First-principles data

1. ScTi2N2 [Immm]: r²SCAN average volume per atom 12 A^3/atom
2. chalcopyrite magnesium germanium arsenide: r²SCAN's bands fitted to HSE06's (with spin-orbit coupling) E_CBM − E_VBM of the bands used (HSE06+SOC) 1.56 eV